compound & space group & system & functional & remark & result \\
\hline
Ta5Nb3 & P4/mmm & (110) surface, 4.6 Å film & HSE06 & doubtful & DOS within ~0.2 eV of E$_F$ 0.909 states/eV per atom \\
Cu6InSn & P-6m2 & (11-20) surface, 8.1 Å film & r²SCAN & doubtful & DOS within ~0.2 eV of E$_F$ 0.320 states/eV per atom \\
AgZn$_2$Ga intermetallic & P4/mmm & (110) facet, 7.2 Å thick & HSE06 & - & DOS within ~0.2 eV of E$_F$ 0.258 states/eV per atom \\
PdNi$_2$Sn$_4$ intermetallic & C2/m & - & LDA & - & DOS within ~0.2 eV of E$_F$ 0.393 states/eV per atom \\
Mo2Zn & - & (10-10) film, about 12 Å thick ({211} on the underlying cubic axes), with Nb for the outermost Mo & r²SCAN & - & DOS within ~0.2 eV of E$_F$ 0.569 states/eV per atom; spin polarization ratio near the Fermi energy 19.77 %; largest atomic spin magnetic moment 0.235 Bohr magnetons \\
ScPd$_5$Ag$_2$ intermetallic & I4/mmm & - & PBEsol & doubtful & DOS within ~0.2 eV of E$_F$ 0.576 states/eV per atom \\
Ta$_5$Fe intermetallic & P4/mmm & (110) facet, 4.5 Å thick & HSE06 & doubtful & DOS within ~0.2 eV of E$_F$ 0.720 states/eV per atom \\
TiNb2Mo & Fm-3m & (110) surface, 4.5 Å film & optB88-vdW & - & DOS within ~0.2 eV of E$_F$ 1.391 states/eV per atom \\
AlP$_3$ (aluminum phosphide) & R$\bar{3}$m & - & PBEsol & - & DOS within ~0.2 eV of E$_F$ 0.089 states/eV per atom; VRH shear modulus G 41.68 GPa; VRH Young's modulus 106.5 GPa; elastic stiffness c11 168.1 GPa; elastic stiffness c12 55.11 GPa; elastic stiffness c13 43.92 GPa \\
BaMg$_2$AuSi (barium magnesium gold silicide) & I4mm & (100) facet, 4.5 Å thick & r²SCAN & doubtful & DOS within ~0.2 eV of E$_F$ 0.620 states/eV per atom \\
SnTiNb$_2$S$_8$ (tin titanium niobium sulfide) & C2 & sheet, thickness of 2 layers & r²SCAN+SOC & - & DOS within ~0.2 eV of E$_F$ 0.399 states/eV per atom \\
Mg$_2$CoSn intermetallic & P6$_3$/mmc & - & HSE06 & - & DOS within ~0.2 eV of E$_F$ 0.384 states/eV per atom \\
In2Se & P63/mmc & (0001) surface, 22.5 Å film & PBEsol & - & DOS within ~0.2 eV of E$_F$ 0.348 states/eV per atom \\
Hf2TaSi2 & P4/mbm & (100) surface, 10.2 Å film & r²SCAN & - & DOS within ~0.2 eV of E$_F$ 0.663 states/eV per atom \\
TiRu$_4$Ge$_3$ (titanium ruthenium germanide) & I4/mmm & (100) facet, 8.5 Å thick & PBEsol & doubtful & DOS within ~0.2 eV of E$_F$ 0.594 states/eV per atom \\
Ti$_4$Fe intermetallic & I4/m & (100) facet, 7.1 Å thick & HSE06 & - & DOS within ~0.2 eV of E$_F$ 0.821 states/eV per atom \\
LaRu intermetallic & P6$_3$/mmc & - & HSE06 & - & DOS within ~0.2 eV of E$_F$ 0.352 states/eV per atom; average Fermi velocity 8.313 10⁵ m/s \\
Ca$_4$Au$_2$Ge (calcium gold germanide) & R$\bar{3}$m & (0001) facet, 16.5 Å thick & PBEsol & doubtful & DOS within ~0.2 eV of E$_F$ 0.391 states/eV per atom \\
Zr$_4$GeC$_2$As & P$\bar{6}$m2 & (11$\bar{2}$0) facet, 6.7 Å thick & LDA & - & DOS within ~0.2 eV of E$_F$ 0.542 states/eV per atom \\
Pd$_6$ZnIn$_5$ intermetallic & C2/m & (010) facet, 20.5 Å thick & HISS & - & DOS within ~0.2 eV of E$_F$ 0.287 states/eV per atom \\
V$_4$MoMn$_5$ intermetallic & P4/mmm & (101) facet, 11.2 Å thick & PBEsol & doubtful: the cell isn't fully relaxed & DOS within ~0.2 eV of E$_F$ 0.784 states/eV per atom \\
Li$_2$IrSi$_3$ (lithium iridium silicide) & P6$_3$/mmc & (10$\bar{1}$0) facet, 4.3 Å thick & r²SCAN+SOC & doubtful & DOS within ~0.2 eV of E$_F$ 0.366 states/eV per atom \\
Sc2HfIn & P4/mmm & (110) surface, 9.2 Å film & mBEEF & - & DOS within ~0.2 eV of E$_F$ 1.079 states/eV per atom \\
VPd intermetallic & Pnma & (100) facet, 4.6 Å thick & HSE06 & - & DOS within ~0.2 eV of E$_F$ 0.516 states/eV per atom \\
TaNbSi & Fmmm & (110) surface, 4.4 Å film & HSE06 & - & DOS within ~0.2 eV of E$_F$ 0.465 states/eV per atom \\
Co$_2$Pd$_3$Ni$_4$ intermetallic & C2/m & - & LDA & - & DOS within ~0.2 eV of E$_F$ 1.195 states/eV per atom; spin polarization ratio near the Fermi energy -73.24 %; largest atomic spin magnetic moment 1.837 Bohr magnetons \\
BaPdInSn$_2$ intermetallic & - & (100) film, approximately 10 Å thick, indexed in the ordered unit cell, with Cd on the outermost In sites & HSE12s+SOC & doubtful & DOS within ~0.2 eV of E$_F$ 0.319 states/eV per atom \\
TiNi$_2$Al$_5$ intermetallic & I4/mmm & - & HSE06 & - & DOS within ~0.2 eV of E$_F$ 0.220 states/eV per atom \\
Sr$_2$RhGa$_6$ intermetallic & - & (10-10) film, thickness ≈ 10 Å, indices referred to the ordered cell & PBEsol & - & DOS within ~0.2 eV of E$_F$ 0.469 states/eV per atom \\
MgRhZn intermetallic & - & (001) film, approximately 14 Å thick, indexed in the ordered unit cell, with Ag on the outermost Mg sites & HSE06 & - & DOS within ~0.2 eV of E$_F$ 0.227 states/eV per atom \\
Mg$_2$LaSnGe (magnesium lanthanum tin germanide) & - & (100) film, thickness ≈ 9 Å, In substituted for the outermost Mg & HSE06 & doubtful & DOS within ~0.2 eV of E$_F$ 0.428 states/eV per atom \\
ScTiGe4 & - & (010) film, about 9 Å thick (on the ordered crystal's own axes), with Y for the outermost Sc & r²SCAN & - & DOS within ~0.2 eV of E$_F$ 0.513 states/eV per atom; spin polarization ratio near the Fermi energy -4.70 %; largest atomic spin magnetic moment 0.546 Bohr magnetons \\